With SevenNet-l3i5 (machine-learned potential), we obtain for a P-on-O substitution (site 5 of 5) in U3H2O10 (space group P-1) (site fraction 1/20) a substitution energy E_sub of 5.36 eV.